Computed values

cyclo[CH2CH2CH2CH2CHCH]_ads → cyclo[CH2CH2CH2CHCHCH]_ads + H_ads at the molybdenum (110) surface by optB88-vdW//rev-vdW-DF2 (remark: the same calculation in rev-vdW-DF2 missed its lab check) -> energy barrier for the surface reaction from the adsorbed initial state 0.24 eV, apparent activation energy relative to the gas-phase reactant -1.38 eV
CCH2CH2CO(ads) → CCHCH2CO(ads) + H(ads) on the Ru(0001) surface by optB88-vdW//rev-vdW-DF2 (remark: the same calculation in rev-vdW-DF2 missed its lab check) -> energy barrier for the surface reaction from the adsorbed initial state 0.60 eV